## cleavage of adsorbed Si3H8 to adsorbed SiH3SiHSiH3 plus adsorbed H on Ni/Si-terminated NiSi(111) precovered to 1.9 dmap per nm², 1.54 nm² cell, dmap: 1-dimethylamino-2-propoxide
harmonic transition-state theory on optB88-vdW//rev-vdW-DF2 results
remark: the same calculation in rev-vdW-DF2 missed its lab check on clean surfaces' barriers; the layer has a lower arrangement that the search missed; any barrier to entering the layer is left out
log₁₀ of the reaction probability per gas-surface collision at 300 °C, without blocking by the layer: -0.1

## MoF5* → MoF4* + F* on Mo(110) precovered with 10.7 NH/nm², simulation cell of 1.12 nm² in the surface plane
harmonic transition-state theory on r2SCAN+rVV10//rev-vdW-DF2 results
remark: the same calculation in rev-vdW-DF2 missed its lab check on clean surfaces' barriers; the barrier may be too high, as the path starts above the reactants' lowest state; the saddle has no imaginary mode on a rigid slab; the layer rearranges into a higher form than its reference, and a lower one may exist; may be too fast, as any rise to the separated fragments isn't counted
log₁₀ of the reaction probability per gas-surface collision at 300 °C, without blocking by the layer: 0.0

## reaction Ti(CH3CH(CH3)O)4* → Ti(CH3CH(CH3)O)3(CH3C(CH3)O)* + H* on Si-terminated C54-TiSi2(111) precovered with 13.2 H per nm², simulation cell of 1.82 nm² in the surface plane
harmonic transition-state theory on optB88-vdW//rev-vdW-DF2 results
remark: the same calculation in rev-vdW-DF2 missed its lab check on clean surfaces' barriers; the layer has a lower arrangement that the search missed; the surface itself rearranges; the layer rearranges into a higher form than its reference, and a lower one may exist; the search may have missed a lower arrangement of the layer; may include a further rebuilding of the surface; may be too fast, as any rise to the separated fragments isn't counted
log₁₀ of the reaction probability per gas-surface collision at 300 °C, without blocking by the layer: -3.8

## reaction Ru(CH2CHCH2)2(cod)* → Ru(CH2CHCH2)(cod)* + CH2CHCH2* on Ru(0001) precovered with 7.5 CO per nm², 1.59 nm² cell, cod: 1,5-cyclooctadiene
harmonic transition-state theory on RPBE//rev-vdW-DF2 results
remark: the barrier may be too high, as the path starts above the reactants' lowest state; the saddle has no imaginary mode on a rigid slab; a lower path may have been missed; any barrier to entering the layer is left out; the saddle is mainly another motion than the bond's breaking; may be too fast, as any rise to the separated fragments isn't counted
log₁₀ of the reaction probability per gas-surface collision at 300 °C, without blocking by the layer: -19.9

## reaction Rh(acac)(cod)* → Rh(cyclo[CH2CH2CHCHCH2CHCHCH])(acac)* + H* on Rh(211) precovered with 1.1 acac per nm², 1.78 nm² cell, acac: acetylacetonate, cod: 1,5-cyclooctadiene
harmonic transition-state theory on RPBE//rev-vdW-DF2 results
remark: may be too fast, as any rise to the separated fragments isn't counted
log₁₀ of the reaction probability per gas-surface collision at 300 °C, without blocking by the layer: -13.4

## reaction Ir(C2H4)2(Cp)* → Ir(C2H4)2* + (Cp)* on Ir(111) precovered with 5.6 CO per nm², simulation cell of 1.61 nm² in the surface plane
harmonic transition-state theory on rev-vdW-DF2 results
remark: this method missed its lab check on clean surfaces' barriers; any barrier to entering the layer is left out; DFT didn't follow the whole path; may be too fast, as any rise to the separated fragments isn't counted
log₁₀ of the reaction probability per gas-surface collision at 300 °C, without blocking by the layer: -5.5

## reaction Sc(Me-amd)Cp2* → Sc(Me-amd)(Cp)* + (Cp)* on Al/Sc-terminated Al3Sc(111) precovered with 10.3 Sc per nm², 2.03 nm² cell, Me-amd: N,N'-dimethylacetamidinate
harmonic transition-state theory on RPBE//rev-vdW-DF2 results
remark: the path may rise further; only an estimate, as no saddle converged; may be too fast, as any rise to the separated fragments isn't counted
log10 of the fraction of gas-phase collisions with the surface that lead to reaction at 300 °C: 0.0

## Si3H8* dissociation to SiH3SiH2SiH2* + H* on the (100) face of Ni-terminated δ-Ni2Si, axes chosen so that b < a < c, carrying 5.7 Cl per nm², simulation cell of 1.05 nm² in the surface plane
harmonic transition-state theory on rev-vdW-DF2 results
remark: this method missed its lab check on clean surfaces' barriers
log₁₀ of the reaction probability per gas-surface collision at 300 °C, without blocking by the layer: 0.0